* CuBiO2 [C2/m], (010) surface, 7.2 Å film: AM05 ionization potential 4.45 eV
* scheelite-type thulium vanadate (001) surface, 5.5-Å-thick slab: N12 ionization potential 7.24 eV
* ScAuSnS₂Se (010) surface [Cmcm], 7.0-Å-thick slab: vdW-DF2 ionization potential 5.61 eV
* BeGeN₂ (100) surface [Pna2₁], 5.1-Å-thick slab: HISS ionization potential 6.73 eV
* W₃Mo₂S₆Se₄ [Cm], nanosheet, 1L: TASK ionization potential 5.63 eV
* BaScAuTe3 [Cmcm], (110) surface, 4.2 Å film: LDA (remark: doubtful: the cells may differ in a second way, such as a distortion that only some of them made, so their differences needn't come from the stated change) ionization potential 4.64 eV
* NaAlPo₂ (101) surface [I4/mcm], 8.0-Å-thick slab: r²SCAN ionization potential 5.12 eV
* LiC₂HO₂ (010) surface [P-1], 14.1-Å-thick slab: LDA ionization potential 6.58 eV